Calculated properties

Task: estimate the r²SCAN+rVV10 result for ReNF5 (P-1).
Answer: energy above competing phases -3 meV/atom

Q: What does r2SCAN give for LaAlGe (I4_1md)?
A: The formation energy is -0.81 eV/atom.